Calculated properties

Calculations on Mg₁₄CoFeO₁₆ (P4/mmm, No. 123) with r²SCAN+U yield a max. phonon frequency of 689 cm-1, a highest Γ-point LO phonon wavenumber of 682 cm-1, a ⟨ω_ph⟩ of 385 cm-1, a Debye characteristic temperature from the first moment of the phonon spectrum of 739 K, a widest gap in the phonon density of states of 0 cm-1 and an E_ZPE of 71.6 meV atom⁻¹.

With HSE06 + SOC, we obtain for CaRh₂Ge₂ (I4/mmm, No. 139) a relaxation-time-normalized electrical conductivity of the undoped crystal parallel to the a axis at 300 K of 360 ×10¹⁸ per Ω m s, a relaxation-time-normalized electrical conductivity of the undoped crystal parallel to the a axis at 600 K of 360 ×10¹⁸ per Ω m s, a relaxation-time-normalized electrical conductivity of the undoped crystal parallel to the a axis at 900 K of 360 ×10¹⁸ per Ω m s, a σ_c/τ (undoped, 300 K) of 710 ×10¹⁸ per Ω m s, a σ_c/τ (undoped, 600 K) of 710 ×10¹⁸ per Ω m s and a σ_c/τ (undoped, 900 K) of 700 ×10¹⁸ per Ω m s.

With r²SCAN+U and HSE06, we obtain for CuCoAs2O7 (P1) (remark: signs depend on the cell's orientation) a piezoelectric strain constant d31 of -1.6 pC/N, a piezoelectric strain constant d32 of 0.2 pC/N, a piezoelectric strain constant d33 of 1.0 pC/N, a piezoelectric strain constant d34 of 4.4 pC/N, a piezoelectric strain constant d35 of -4.2 pC/N and a piezoelectric strain constant d36 of -2.8 pC/N.

With r²SCAN+rVV10, we obtain for CsPdTe (C2/m, No. 12) an average vibrational frequency of the cesium atoms of 53 cm-1, an average vibrational frequency of the palladium atoms of 120 cm-1 and an average vibrational frequency of the tellurium atoms of 97 cm-1.

Calculations on SiOF₂ (Pnna, No. 52) with r²SCAN+rVV10 (remark: has imaginary modes) yield a lowest phonon frequency ω_min (imaginary shown as negative) of -24 cm-1 and a max. phonon frequency of 1178 cm-1.

With r²SCAN+U, we obtain for Mg₇FeSi₄O₁₆ (P1̄, No. 2) a one-dimensional rms displacement of Mg atoms at 0 K of 0.050 Å, a one-dimensional rms displacement of Fe atoms at 0 K of 0.041 Å, a one-dimensional rms displacement of Si atoms at 0 K of 0.040 Å and a one-dimensional rms displacement of O atoms at 0 K of 0.053 Å.

Calculations on LaMg6Zn6 (Immm) with r²SCAN yield an unscreened plasma frequency of 4.8 eV, a Fermi-surface rms of the electron group velocity of 0.81 ×10⁶ m/s, a total DOS at the Fermi level (both spins) of 0.26 per eV per atom, an electron–phonon coupling constant λ of 0.25, an electron–phonon transport coupling constant λ_tr of 0.25 and a phonon energy at which the cumulative transport electron-phonon coupling reaches half its total of 13 meV.

With r²SCAN+rVV10, we obtain for K₆CoSe₄ (P6₃mc, No. 186) (at a temperature of 300 K) an a-axis lattice thermal conductivity of a single 100 nm grain of 0.79 W/m-K, a lattice contribution to the thermal conductivity along b within one grain of size 100 nm of 0.79 W/m-K and a lattice thermal conductivity along the c axis within a single 100 nm grain of 0.88 W/m-K.

Calculations on Ca₂Ga₂O₅ (Ima2, No. 46) with r²SCAN yield a refractive index for light polarized along the a axis of 1.918, a n (E ∥ b) of 1.896 and a n_c of 1.892.

With r²SCAN+rVV10 and r²SCAN, we obtain for BaSn₃S₄ (Pm, No. 6) an elastic stiffness constant C11 of 49.0 GPa, an elastic stiffness constant C12 of 36.7 GPa, an elastic stiffness constant C13 of 21.2 GPa, an elastic stiffness constant C22 of 75.3 GPa, an elastic stiffness constant C23 of 23.6 GPa and an elastic stiffness constant C33 of 77.9 GPa.

With r²SCAN, we obtain for CaZrSiO₅ (C2/c, No. 15) (remark: has imaginary modes) an optical dielectric constant of 3.44, a real part of the refractive index of 1.86, a refractive index anisotropy (Δn) of 0.086, a R (below E_g) of 0.090, an electronic polarizability of 11.0 Å³ per formula unit and a maximum polar LO phonon wavenumber of 1002 cm-1.

Calculations on n-type conduction in BiMg₂AlO₆ (R3, No. 146) with r²SCAN + SOC yield a (S²σ/τ)_max at T = 300 K of 2.6 ×10¹⁰ W/(m K² s), a (S²σ/τ)_max at T = 600 K of 6.9 ×10¹⁰ W/(m K² s) and a (S²σ/τ)_max at T = 900 K of 12 ×10¹⁰ W/(m K² s).

With r²SCAN + SOC, we obtain for holes in Ba₂ZnBiSb (Cmc2₁, No. 36) (remark: The undoped crystal's own electrons and holes change the coefficient by 10 μV/K or more up to 10¹⁸ per cm³ at 300 K, up to 10¹⁹ at 600 K and up to 10¹⁹ at 900 K, and the second set's often at heavier doping and lower temperature too. Those values, of which some even have their sign reversed, hang on the gap, and on giving electrons and holes the same relaxation time. r2SCAN usually makes a gap too narrow. HSE06 gives these bands a gap of 0.25 eV) a thermopower at 300 K for a doping level of 1e+18 cm⁻³ of 305 uV/K, a thermopower at 300 K for a doping level of 1e+19 cm⁻³ of 166 uV/K, a thermopower at 300 K for a doping level of 1e+20 cm⁻³ of 70 uV/K and a thermopower at 300 K for a doping level of 1e+21 cm⁻³ of 15 uV/K.

Calculations on CdZn4O5 (I-4m2) (at 300 K) with r²SCAN yield a median mean free path Λ of thermal energy carriers of 32 nm, a median speed of heat-carrying phonons of 2.2 km s⁻¹ and a κ-weighted median phonon relaxation time of 15 ps.

With r²SCAN, we obtain for Ag₅F₈ (C2/m, No. 12) (remark: has imaginary modes) a lowest phonon frequency ω_min (imaginary shown as negative) of -144 cm-1.

With r²SCAN, we obtain for Y₃AlO₆ (R3̄, No. 148) (at a temperature of 600 K) a lattice contribution to the thermal conductivity of 4.6 W/m-K, a lattice thermal conductivity κ_pure of isotopically pure material of 4.6 W/m-K, a phonon thermal conductivity κ_ph in grains of size 100 nm of 3.5 W/m-K, a lattice component of thermal diffusivity of 1.6 mm²/s, a C_V of 2.96 MJ/(m³ K) and an anharmonic phonon line width in % of frequency (heat-capacity-weighted average) of 3.8.

Calculations on MgGe(SO4)3 (R3c) with r²SCAN (remark: signs depend on the cell's orientation) yield a piezoelectric strain constant d15 of -4.2 pC/N, a piezoelectric strain constant d22 of 1.9 pC/N, a piezoelectric strain constant d31 of -0.5 pC/N and a piezoelectric strain constant d33 of 0.7 pC/N.

With r²SCAN, we obtain for Y₃AlN (Pm3̄m, No. 221) an electron-phonon resistivity at 300 K of 25.0 μΩ cm.

Calculations on MnTi₂SbO₈ (Cmmm, No. 65) with r²SCAN+U yield an rms vibrational amplitude of Mn in the a direction at 298 K of 0.063 Å, an RMS atomic displacement (Mn, b axis, 298 K) of 0.064 Å, a u_rms of Mn along c at 298 K of 0.051 Å, an rms vibrational amplitude of Ti in the a direction at 298 K of 0.068 Å, an RMS atomic displacement (Ti, b axis, 298 K) of 0.078 Å and a u_rms of Ti along c at 298 K of 0.061 Å.

Calculations on holes in AlWO₄ (C2/m, No. 12) with HSE06 + SOC (remark: The holes are so heavy that they may hop rather than move in bands, which the calculation assumes) yield a (S²σ/τ)_max at T = 300 K of 12 ×10¹⁰ W/(m K² s), a (S²σ/τ)_max at T = 600 K of 9.0 ×10¹⁰ W/(m K² s) and a (S²σ/τ)_max at T = 900 K of 6.8 ×10¹⁰ W/(m K² s).

With r²SCAN + SOC, we obtain for n-type conduction in C₅H₅N₂NaO₄ (P1̄, No. 2) (remark: The electrons are so heavy that they may hop rather than move in bands, which the calculation assumes) a thermopower at 300 K for a doping level of 1e+18 cm⁻³ of -733 uV/K, a thermopower at 300 K for a doping level of 1e+19 cm⁻³ of -535 uV/K, a thermopower at 300 K for a doping level of 1e+20 cm⁻³ of -337 uV/K and a thermopower at 300 K for a doping level of 1e+21 cm⁻³ of -141 uV/K.

Calculations on Te2O3F2 (P-1) with r²SCAN+rVV10 and r²SCAN yield an electron Fröhlich coupling constant of 2.82, a binding energy of the electron polaron of 156 meV, an electron polaron mass of 1.6 m_0 and an average ħω_LO of 53 meV.

With r²SCAN, we obtain for chalcopyrite ZnSnN₂ a position of the strongest infrared absorption band of 436 cm-1, an integrated molar absorption coefficient of the strongest IR band of 1104 km/mol, a total infrared absorption intensity of 3660 km/mol and a maximum polar LO phonon wavenumber of 686 cm-1.

Calculations on Ba₄FeTaO₈ (Cmmm, No. 65) with r²SCAN+U yield a shortest Ta–O distance of 1.99 Å, a shortest Fe–O distance of 2.03 Å and a shortest Ba–O distance of 2.68 Å.